Computed values

According to ωB97X-D3(BJ), gaseous Ti(SH)3⁻ (triplet, anion of: tris(sulfanyl)titanium) has a zero-point energy of 0.689 eV, a lowest harmonic wavenumber of 49 cm-1 and a highest harmonic wavenumber of 2724 cm-1. According to ωB97X-D3(BJ), gaseous Zr(OH)3⁻ (singlet, anion of: trihydroxozirconium) has a zero-point energy of 0.945 eV, a lowest harmonic wavenumber of 80 cm-1 and a highest harmonic wavenumber of 3985 cm-1. At the ωB97X-D3(BJ) level, gaseous TiCl(OH)3⁺ (doublet, cation of: chlorotrihydroxotitanium) shows a zero-point energy of 1.091 eV, a lowest harmonic wavenumber of 106 cm-1 and a highest harmonic wavenumber of 3877 cm-1. According to ωB97X-D3(BJ), gaseous B(SiH3)⁺ (doublet, cation of: (silyl)boron) has a zero-point energy of 0.673 eV, a lowest harmonic wavenumber of 410 cm-1 and a highest harmonic wavenumber of 2320 cm-1. According to ωB97X-D3(BJ), gaseous Ir(CO)4⁻ (singlet, anion of: tetracarbonyliridium) has a zero-point energy of 0.870 eV. At the ωB97X-D3(BJ) level, gaseous PMe2(NCO) (name: (isocyanato)dimethylphosphine) shows a zero-point energy of 2.450 eV. According to ωB97X-D3(BJ), gaseous TeMeCl⁻ (doublet, anion of: chloro(methyl)tellurium) has a zero-point energy of 1.006 eV, a lowest harmonic wavenumber of 82 cm-1 and a highest harmonic wavenumber of 3189 cm-1. According to ωB97X-D3(BJ), gaseous SbPhCl2⁻ (doublet, anion of: dichloro(phenyl)antimony) has a zero-point energy of 2.519 eV. According to ωB97X-D3(BJ), gaseous Co(SiCl3)(CO)3 (name: tricarbonyl(trichlorosilyl)cobalt) has a zero-point energy of 0.877 eV. According to ωB97X-D3(BJ), gaseous Mo(C6H6)(CO)3⁺ (doublet, cation of: (benzene)tricarbonylmolybdenum) has a zero-point energy of 3.511 eV. According to ωB97X-D3(BJ), gaseous CuH(hfac) (name: (hexafluoroacetylacetonato)hydridocopper) has a zero-point energy of 2.039 eV. According to ωB97X-D3(BJ), gaseous PdS⁺ (quartet, cation of: palladium monosulfide) has a zero-point energy of 0.023 eV and a harmonic wavenumber of 370 cm-1. According to ωB97X-D3(BJ), gaseous TaCl4(OtBu) (name: (tert-butoxo)tetrachlorotantalum) has a zero-point energy of 3.590 eV. At the ωB97X-D3(BJ) level, gaseous Pd(OAc)2 (name: bis(acetato)palladium) shows a zero-point energy of 2.836 eV. According to ωB97X-D3(BJ), gaseous SiCl(NMe2)3 (name: chlorotris(dimethylamino)silane) has a zero-point energy of 6.876 eV. According to ωB97X-D3(BJ), gaseous Ru(allyl)Br(CO)3⁻ (doublet, rearranged, anion of: (allyl)bromotricarbonylruthenium) has a zero-point energy of 2.603 eV. At the ωB97X-D3(BJ) level, gaseous Al(allyl) (name: (allyl)aluminium) shows a zero-point energy of 1.876 eV. According to ωB97X-D3(BJ), gaseous HfCl2(NEtMe) (name: dichloro(ethylmethylamido)hafnium) has a zero-point energy of 3.075 eV. At the ωB97X-D3(BJ) level, gaseous Mg(NH2)(OiPr)⁺ (doublet, cation of: amido(isopropoxo)magnesium) shows a zero-point energy of 3.322 eV. According to ωB97X-D3(BJ), gaseous La(SH)3⁻ (doublet, anion of: tris(sulfanyl)lanthanum) has a zero-point energy of 0.657 eV, a lowest harmonic wavenumber of 45 cm-1 and a highest harmonic wavenumber of 2716 cm-1. At the ωB97X-D3(BJ) level, gaseous Mo(NtBu)Cl (name: (tert-butylimido)chloromolybdenum) shows a zero-point energy of 3.487 eV. According to ωB97X-D3(BJ), gaseous Al(acac)3⁻ (doublet, anion of: tris(acetylacetonato)aluminium) has a zero-point energy of 9.225 eV. According to ωB97X-D3(BJ), gaseous AlFCl2⁻ (doublet, anion of: dichlorofluoroaluminium) has a zero-point energy of 0.131 eV. According to ωB97X-D3(BJ), gaseous GaBr3(SMe2) (name: tribromo(dimethyl sulfide)gallium) has a zero-point energy of 2.217 eV. At the ωB97X-D3(BJ) level, gaseous CoBr(CO)3⁺ (doublet, cation of: bromotricarbonylcobalt) (remark: a ground state's spin is unsure) shows a zero-point energy of 0.708 eV, a lowest harmonic wavenumber of 56 cm-1 and a highest harmonic wavenumber of 2338 cm-1. At the ωB97X-D3(BJ) level, gaseous Ga(vinyl) (name: vinylgallium) shows a zero-point energy of 1.105 eV, a lowest harmonic wavenumber of 155 cm-1 and a highest harmonic wavenumber of 3166 cm-1. According to ωB97X-D3(BJ), gaseous Al(Me-amd)⁺ (doublet, cation of: (N,N'-dimethylacetamidinato)aluminium) has a zero-point energy of 3.624 eV. According to ωB97X-D3(BJ), gaseous Al(OAc)2 (name: bis(acetato)aluminium) has a zero-point energy of 2.848 eV. At the ωB97X-D3(BJ) level, gaseous GaMe2(OiPr)⁻ (doublet, anion of: isopropoxodimethylgallium) shows a zero-point energy of 4.565 eV. According to ωB97X-D3(BJ), gaseous SiMe3(NHMe) (name: trimethyl(methylamino)silane) has a zero-point energy of 4.514 eV. At the ωB97X-D3(BJ) level, gaseous GeI2⁻ (doublet, anion of: diiodogermylene) shows a zero-point energy of 0.029 eV. At the ωB97X-D3(BJ) level, gaseous AlH2(NMe2) (name: (dimethylamido)dihydridoaluminium) shows a zero-point energy of 2.630 eV.